Calculated properties

HSE predicts that a Bi dopant on a Si site in β-trisilicon tetranitride (net spin 0 μB at charge -1 and 1 μB at charge -2) (remark: it has rearranged away from the named sites) has a ΔQ (-1/-2) of 2.93 amu^½ Å and a maximum atomic displacement between charge states -1 and -2 of 0.18 Å.
DD-r2SCAN predicts that an interstitial H atom neighboring a Sr dopant on a Hf site in monoclinic hafnium dioxide (P21/c) (net spin 0 μB at charge +1 and 1 μB at charge 0) (remark: one charge is never the lowest (negative U)) has a ΔQ (+1/0) of 5.29 amu^½ Å and a maximum atomic displacement between charge states +1 and 0 of 0.55 Å.
HISS gives a monovacancy neighboring a substitutional C atom in elemental silicon (net spin 0 μB at charge 0 and 1 μB at charge -1) (remark: the spin is unsure; may be a broken-symmetry spin state) a ΔQ (0/-1) of 0.99 amu^½ Å and a maximum atomic displacement between charge states 0 and -1 of 0.08 Å.
HSE gives the C vacancy neighboring a Cl dopant on a C site in 4H-carborundum (on the hexagonal site of C and the hexagonal site of C, net spin 1 μB at charge 0 and 0 μB at charge -1) a ΔQ (0/-1) of 1.02 amu^½ Å and a maximum atomic displacement between charge states 0 and -1 of 0.14 Å.
HSE predicts that an Os dopant on a Si site in low quartz (silicon dioxide) (net spin 0 μB at charge 0 and 1 μB at charge -1, in a metastable form at charge -1) (remark: the spin is unsure; a lower electronic state was found) has a ΔQ (0/-1) of 5.62 amu^½ Å and a maximum atomic displacement between charge states 0 and -1 of 0.52 Å.